Calculations on tetragonal BaSrCa$_{2}$Au [#123] with r2SCAN yield a V$_{zz}$(Au) of 4.74 ×10²¹ V/m², an Au quadrupolar asymmetry parameter η$_{Q}$ of 0.00, an Au quadrupolar coupling magnitude of 62.7 MHz and a highest nuclear quadrupole resonance frequency of gold of 31.4 MHz.
With r2SCAN with HSE06 band edges, we obtain for Na-site Ca in orthorhombic Na$_{3}$AgO$_{2}$ [#72] (4a site, fractional coordinates 0, 0, 0.25, growth limit where the defect forms most readily) (remark: further charges may be stable) a charge-state +1 formation energy (E$_{F}$ at the VB maximum) of 0.20 eV.
With r2SCAN, we obtain for orthorhombic AgGaS$_{2}$ a m* (hole polaron) of 1.1 mₑ.
With r2SCAN+U, we obtain for monoclinic FeV$_{3}$O$_{8}$ [#8] a square root of the a-axis mean-square displacement of O at 298 K of 0.081 Å, an rms displacement of O along the b axis at 298 K of 0.084 Å and a root-mean-square displacement of oxygen along the c axis at 298 K of 0.084 Å.
With r2SCAN+SOC, we obtain for tetragonal GaTiSbO$_{6}$ [#102] a σ$_{a}$/τ (undoped, 900 K) of 8e-06 ×10¹⁸ per Ω m s and a c-axis electrical conductivity per relaxation time σ/τ of the undoped material at 900 K of 1.4e-05 ×10¹⁸ per Ω m s.
Calculations on the H interstitial in tetragonal CuIn$_{3}$P$_{2}$Te$_{2}$ [#115] with HSE06 yield a transition level ε(1+/1−) measured from the VBM of 0.51 eV and a transition level ε(1+/1−) measured down from the CBM of 0.29 eV.
With r2SCAN, we obtain for the 193Ir Mössbauer spectrum of monoclinic Mg$_{13}$Ir [#12] a quadrupole splitting ΔE$_{Q}$ of Ir of 0.55 mm/s, a V$_{zz}$(Ir) of 3.32 ×10²¹ V/m² and an Ir quadrupolar asymmetry parameter η$_{Q}$ of 0.68.
With HSE06+SOC, we obtain for GaGeS [R-3m] an electrical conductivity per relaxation time σ/τ of the undoped material at room temperature of 3.5e-06 ×10¹⁸ per Ω m s.
Calculations on Cs2Au2UTe4 [C2/m, #12] with r2SCAN+rVV10 yield an Au quadrupolar coupling magnitude of 513 MHz and a highest nuclear quadrupole resonance frequency of gold of 260 MHz.
Calculations on Pmc21 AlInN2(110) [wurtzite (10-10)] on P4/nmm BiOI(001) with r2SCAN+rVV10 with HSE06 band edges (remark: this method missed its lab check) yield a conduction-band offset (AlInN$_{2}$ minus BiOI) of 1.83 eV.
With r2SCAN+SOC, we obtain for CrFe5Co6 [Immm] an orbital moment of Cr for c-axis magnetisation of -0.016 μB and a m$_{orb}$(Cr) for M ∥ a of -0.017 μB.
With r2SCAN+SOC, we obtain for orthorhombic CrCo$_{2}$ [#63] an orbital moment of Cr for c-axis magnetisation of -0.005 μB and an orbital magnetic moment of chromium with spins along the b axis of -0.008 μB.
Calculations on hexagonal Zr$_{3}$Ir$_{2}$CuAl$_{3}$ [#189] with r2SCAN yield an Ir quadrupolar coupling magnitude of 874 MHz and a highest nuclear quadrupole resonance frequency of iridium of 437 MHz.
With HSE06+SOC, we obtain for holes in hexagonal Ge2Sb2Te5 [P-3m1] a peak thermoelectric power factor per relaxation time at room temperature of 21 ×10¹⁰ W/(m K² s), a peak thermoelectric power factor per relaxation time at 600 K of 52 ×10¹⁰ W/(m K² s) and a peak thermoelectric power factor per relaxation time at 900 K of 77 ×10¹⁰ W/(m K² s).
Calculations on tetragonal Sr$_{5}$Sn$_{2}$Sb [#140] with r2SCAN yield a volume per atom of 37.0 Å^3/atom.
With r2SCAN, we obtain for the 193Ir Mössbauer spectrum of orthorhombic Y$_{3}$MgRhIr$_{2}$In$_{2}$ [#38] a quadrupole splitting ΔE$_{Q}$ of Ir of 3.65 mm/s, a V$_{zz}$(Ir) of 22.4 ×10²¹ V/m² and an Ir quadrupolar asymmetry parameter η$_{Q}$ of 0.58.
With r2SCAN+SOC, we obtain for orthorhombic BaCaMnSe$_{3}$ [#63] a μ$_{orb}$ of Mn (spins ∥ [1 0.11 0]) of 0.019 μB and a μ$_{orb}$ of Mn (spins ∥ [1 −0.82 0]) of 0.017 μB.
With HSE06+SOC, we obtain for mobile electrons in trigonal ZnS [#156] an absolute Seebeck coefficient S(T = 600 K) at doping level N = 1e+18 cm⁻³ of -378 μV/K, an absolute Seebeck coefficient S(T = 600 K) at doping level N = 1e+19 cm⁻³ of -191 μV/K and an absolute Seebeck coefficient S(T = 600 K) at doping level N = 1e+20 cm⁻³ of -59 μV/K.
With r2SCAN+rVV10, we obtain for the 197Au Mössbauer spectrum of orthorhombic Ba$_{2}$AuS$_{3}$ [#71] a quadrupole splitting ΔE$_{Q}$ of Au of 3.51 mm/s, a V$_{zz}$(Au) of 31.3 ×10²¹ V/m² and an Au quadrupolar asymmetry parameter η$_{Q}$ of 0.59.
Calculations on MnFeB3 [Cmcm] with r2SCAN+SOC yield an anisotropy constant K of 0.53 MJ/m³ and a magneto-crystalline anisotropy energy E$_{MCA}$ of 0.065 meV per magnetic atom.
Calculations on monolayer MoTe2 on IrTe2 with r2SCAN+rVV10 yield a work per unit area to rigidly separate the interface of 0.362 J/m2.
Calculations on Cu-site Gd in monoclinic Cu$_{2}$HfSe$_{3}$ [#12] (4i site at (0.29, 0, 0.56)) with r2SCAN with HSE06 band edges (remark: 4f levels left out) yield a transition level ε(2+/1+) measured from the VBM of 1.04 eV.
Calculations on orthorhombic NbCr$_{2}$P [#63] with r2SCAN (remark: With all its spins parallel, the crystal lies 92 meV per spin above this order in r2SCAN, which is far less than in the model. So its spins don't follow the model, and none of these values can be relied on) yield a Néel point of 577 K, a T$_{MFA}$ of 980 K, a Θ$_{CW}$ of -952 K, a magnon bandwidth W of 324 meV and a maximum magnon velocity of 85 km/s.
With r2SCAN+rVV10, we obtain for monoclinic LiTl$_{3}$Np$_{2}$Se$_{6}$ [#12] a volume per atom of 28.2 Å^3/atom.